Computed values

1. gaseous TeCl(NEt2), name: chloro(diethylamido)tellurium: ωB97M-V without VV10//ωB97X-D3(BJ) (remark: not checked against measurements) mean static electronic polarizability 16.8 Å³
2. gaseous Te(tBu)Cl, name: (tert-butyl)chlorotellurium: ωB97M-V without VV10//ωB97X-D3(BJ) (remark: not checked against measurements) mean static electronic polarizability 15.8 Å³
3. gaseous Si(OMe)3(Me-amd), name: (N,N'-dimethylacetamidinato)trimethoxysilane: ωB97M-V without VV10//ωB97X-D3(BJ) (remark: not checked against measurements) mean static electronic polarizability 20.3 Å³
4. gaseous LaH(NMe2)2, name: bis(dimethylamido)hydridolanthanum: ωB97M-V without VV10//ωB97X-D3(BJ) (remark: not checked against measurements) mean static electronic polarizability 19.2 Å³
5. gaseous SeMe(OSiMe3), name: methyl(trimethylsiloxo)selenium: ωB97M-V without VV10//ωB97X-D3(BJ) (remark: not checked against measurements) mean static electronic polarizability 15.9 Å³
6. gaseous SnF(hmds), name: (bis(trimethylsilyl)amido)fluorotin: ωB97M-V without VV10//ωB97X-D3(BJ) (remark: not checked against measurements) mean static electronic polarizability 24.9 Å³
7. gaseous MnCp(CO)2(N2), name: dicarbonyl(cyclopentadienyl)(dinitrogen)manganese: ωB97M-V without VV10//ωB97X-D3(BJ) (remark: not checked against measurements) mean static electronic polarizability 18.2 Å³
8. gaseous As(NEt2)2(OH), name: bis(diethylamino)(hydroxy)arsine: ωB97M-V without VV10//ωB97X-D3(BJ) (remark: not checked against measurements) mean static electronic polarizability 22.6 Å³